DFT results

Task: estimate the PBEsol result for the neutral point defect V_Zr (next to 8 Au and 4 Zr) in InAu2Zr3 (space group P4/mmm) (24-atom cell, chemical potentials of the pure elements).
Answer: defect formation enthalpy ΔHf 2.30 eV

Q: What does LDA give for the neutral point defect Sb_P (site 5 of 7) in GaIn7P7Sb (space group Cm) (32-atom cell, chemical potentials of the pure elements) (remark: doubtful: it includes the strain energy of another functional's geometry)?
A: The defect formation enthalpy ΔHf is 0.49 eV.

Task: estimate the r2SCAN result for the neutral point defect Sb_Ag in Ag3Rb2FrSb2 (space group R-3m) (32-atom cell, chemical potentials of the pure elements) (remark: doubtful).
Answer: defect formation enthalpy ΔHf 0.99 eV

Q: What does LDA give for a neutral Te-on-Se antisite in MgHgSeTe (space group Pmm2) (32-atom cell, from the pure elements) (remark: doubtful: it includes the strain energy of another functional's geometry)?
A: The defect formation enthalpy ΔHf is 0.27 eV.

Q: What does HSE06 give for the neutral point defect Mo_Zr in AuMoZr2 (space group P4/mmm) (32-atom cell, chemical potentials of the pure elements) (remark: doubtful: it includes the strain energy of another functional's geometry)?
A: The defect formation enthalpy ΔHf is 1.26 eV.

Q: What does PBEsol give for the neutral point defect V_In (site 2 of 4) in Ga3In4P2As5 (space group R3m) (42-atom cell, chemical potentials of the pure elements) (remark: doubtful)?
A: The defect formation enthalpy ΔHf is 2.72 eV.

Q: What does PBEsol+D3(BJ) give for a neutral Be vacancy in BeO (space group Pm-3n) (48-atom cell, O-rich) (remark: doubtful: it includes the strain energy of another functional's geometry)?
A: The defect formation enthalpy ΔHf is 2.79 eV.

Task: estimate the MS-PBEl result for the neutral point defect V_Ni in Al4Cu2NiIr (space group Cmm2) (32-atom cell, chemical potentials of the pure elements) (remark: doubtful: it includes the strain energy of another functional's geometry).
Answer: defect formation enthalpy ΔHf 1.95 eV

Q: What does MACE-MPA-0 (machine-learned potential) give for the neutral point defect V_Pt (site 3 of 4) in GaPt9Hf2 (space group P4/mmm) (24-atom cell, chemical potentials of the pure elements)?
A: The defect formation enthalpy ΔHf is 2.24 eV.

Q: What does PET-MAD-S 1.6 (machine-learned potential) give for a neutral Tc-on-Li antisite in LiTcF6 (space group Fm-3m) (32-atom cell, from the pure elements)?
A: The defect formation enthalpy ΔHf is 3.29 eV.

Q: What does PBEsol give for the neutral point defect S_Se in HgCdSSe (space group Pmn21) (32-atom cell, chemical potentials of the pure elements)?
A: The defect formation enthalpy ΔHf is -0.11 eV.

Task: estimate the PBEsol result for the neutral point defect Zn_Cu (next to 10 Cu and 2 Zn) in ZnCu7 (space group Fm-3m) (32-atom supercell, Cu-rich conditions).
Answer: defect formation enthalpy ΔHf 0.14 eV